First-principles data

Within HISS, Cl_O in amorphous In-Ga oxide (In:Ga = 1:5) (O site originally coordinated by two Ga at 1.85 and 1.86 Å and one In at 2.18 Å) (remark: a learned potential made the glass; not checked against measurements; one site in one model) is found to have a Fermi level, counted upwards from the conduction band minimum, at which the ion takes two electrons and parts into a neutral O vacancy and a distant ion (charge +1) of -0.01 eV. the Au(001)/P4mm-PbZr0.5Ti0.5O3(001)/Au(001) junction in short circuit (16 cation planes thick, ending in (Zr,Ti)O2 below and PbO above, ordered alloy, fcc Au strained to fit the film, abrupt single-domain model, polarized toward the top interface, planes counted from the interface that the polarization points away from) was studied in r²SCAN+rVV10 (remark: not checked against measurements), where its out-of-plane polar cation-anion offset in cation plane 1 equals 0.31 Å, its out-of-plane polar cation-anion offset in cation plane 2 equals 0.37 Å, its out-of-plane polar cation-anion offset in cation plane 3 equals 0.32 Å, its out-of-plane polar cation-anion offset in cation plane 4 equals 0.42 Å, its out-of-plane polar cation-anion offset in cation plane 5 equals 0.32 Å and its out-of-plane polar cation-anion offset in cation plane 6 equals 0.42 Å. The reaction Zr-O-H* + GaMe3 → Zr-O-GaMe2* + CH4 (next cycle's ligand exchange; following O-H* + ZrCl4 → O-ZrCl3* + HCl and then O-ZrCl3* + H2O → O-ZrCl2(OH)* + HCl and then O-ZrCl2(OH)* + H2O → O-ZrCl(OH)2* + HCl and then O-ZrCl(OH)2* + H2O → O-Zr(OH)3* + HCl; the grafted Zr is bonded to one O and one OH of the surface) on α-cristobalite SiO2(101) surface with 4.9 single silanol groups/nm² (simulation cell of area 1.63 nm²) was studied in rev-vdW-DF2//r²SCAN+rVV10 (remark: not checked against measurements), where its adsorption energy before reaction (negative if bound) equals -0.76 eV, its reaction energy (from the separated reactants to the separated products) equals -1.38 eV, its reaction energy (from the separated reactants to the separated products, at the best site found) equals -1.51 eV, its reaction energy (from the separated reactants to the adsorbed products, before desorption) equals -1.48 eV and its desorption energy of the gaseous product equals 0.10 eV. An O atom (bonded to 3 Ga and 1 Zn at 1.85 to 2.19 Å) in Ga-Zn-O in the amorphous phase (Ga:Zn at. ratio 5:1) (no defects, quench #8) was studied in LAK on r²SCAN geometries (remark: such values missed their lab check; a learned potential made the glass; the sign means little, as η is near 1), where its quadrupole coupling C_Q of ¹⁷O equals 1.68 MHz. Within transition-state theory on RPBE with r²SCAN+rVV10's prefactor, a single W adatom on Al(111) with 0.25 ML Ru substituted into the top layer (remark: not checked against measurements; the search for paths was incomplete; a lower route may have been missed; a lower site may have been missed; the adatom is metastable, as it's lower once it enters or rearranges the surface; a saddle lies slightly off the traced path; the adatom is partly embedded, or the surface buckles under it; probably depends on the cell's size; functionals disagree on its spin; the added element's arrangement is assumed; the prefactor is assumed, and may be tenfold off; only a scale, as the barrier is under 3 kT) is found to have a rate per path of exchange with a surface atom (250 °C) of 6.8e+11 s⁻¹ and a rate per path of exchange with a surface atom (400 °C) of 1.1e+12 s⁻¹. Within r2SCAN, an In atom (with a share of the trapped electrons; neighbours O at 2.06, 2.13, 2.23 and 2.27 Å; nearest metal In at 2.71 Å; 2.03 Å from the defect) at an O vacancy with one H 3.7 Å away (charge -1; as H on metal; the missing O was bonded to 2 In and 1 Ga; the metals nearest to the vacant site are In at 2.0 Å, In at 2.0 Å, In at 3.4 Å, In at 3.4 Å and In at 3.5 Å) in In-Ga-O in the amorphous phase (In:Ga at. ratio 3:1) (remark: not checked against measurements; a learned potential made the glass; metals trap two of the electrons, and in HSE06 such forms are almost never as stable as charge +1; without the cell's charged background, about 0.2 eV higher per unit of positive charge; with the core hole its sign may differ) is found to have an initial-state In 1s binding-energy shift (relative to its element's mean in the defect-free film) of 0.14 eV and an initial-state In 1s binding-energy shift (relative to the same atom without the defect) of 0.16 eV. the reactant complex of the gas-phase abstraction Ir(acac)3 + CH3 → Ir(CH3C(O)CHC(CH2)O)(acac)2 + CH4 (doublet; acac: acetylacetonate) was studied in r²SCAN-D4//ωB97X-D3(BJ) (remark: not checked against measurements), where its enthalpy at 298 K relative to the separated reactants equals -7.1 kJ/mol. Within r2SCAN, substitutional magnesium on the aluminum site next to an aluminum vacancy defect (Mg_Al–Vac_Al) in α-aluminium oxide [R-3c] (energetically preferred configuration in each charge state) (remark: the spin is unsure; not checked against measurements) is found to have a relaxation volume (charge -1, Fermi level at the valence band top) of 6.0 Å³ and a relaxation volume (charge -1, Fermi level at the conduction band bottom) of -2.0 Å³. Vacancy-mediated migration of titanium in V2N (divanadium nitride) [P-31m] (on the V sublattice, in a pair with one V vacancy) was studied in PBEsol on r²SCAN geometries (remark: not checked against measurements; a lower path may be missing; activation energies built on it missed their lab check), where its migration barrier (within the (001) plane) equals 2.66 eV, its upper bound on the migration barrier (in all three dimensions) equals 2.66 eV and its top of the highest hop in which the guest moves (above the lowest guest-vacancy pair) equals 2.45 eV. Within PBEsol ΔSCF on r²SCAN+rVV10 geometries, an N atom (bonded to 2 C and Zr) of intact adsorbed Zr(NMe2)4 on clean β-Si3N4(0001) surface (adsorbate coverage of 0.67 per nm²) (remark: its lab check passed, but had no case like this; the surface is metastable, as it has a lower form; partly dissociated, with a bond stretched by over 18%) is found to have a core-level N 1s binding energy (from the vacuum level of the adsorbate-free surface, calibrated to one measured line) of 403.60 eV and a core-level N 1s binding-energy shift (relative to the substrate's own line) of 0.79 eV. Within r²SCAN+rVV10 with HSE06 band edges, interstitial Pd in wurtzite CdSe [P63mc] (remark: a lower state may be missing; spin-orbit coupling matters here, and is left out; less sure for a partly filled d or f shell) is found to have a transition level above valence band (+1/0) of 0.56 eV and a transition level below conduction band (+1/0) of 1.03 eV. Substitutional antimony next to carbon in an interstitial position (Sb_Si–C_i) in Si (silicon) (μ_tot(q = 0) = 1 μB, μ_tot(q = -1) = 0 μB) was studied in DD-r²SCAN (remark: such values missed their lab check), where its vertical photoionization energy (electron release from charge -1) equals 0.28 eV and its vertical emission energy if radiative (hole capture at charge -1) equals 0.87 eV.